First-principles data

PBE predicts that a (110) slab of Ti2PdZn in P4mm (thickness t = 6.8 Å) has an E_surf of 1.67 J m⁻².
PBEsol predicts that a sheet of InAlSSe (remark: doubtful) has a VBM depth below vacuum of 5.65 eV.
PW91 gives Sc2AlGaO6 in R3 (remark: doubtful: it includes the strain energy of another functional's geometry) a heat of formation of -2.98 eV per atom.
MACE-MPA-0+D3(BJ) (machine-learned potential) predicts that a neutral Te vacancy (site 4 of 6) in Bi3SbTe6 in Cm (30-atom cell, from the pure elements) has an E_form of 1.56 eV.